Calculations on Al2Cu8PtCo3 (space group Pm) with MACE-MPA-0 (machine-learned potential) yield a transverse speed of sound in a polycrystal of 2.548 km/s and an elastic Debye temperature of 366.1 K.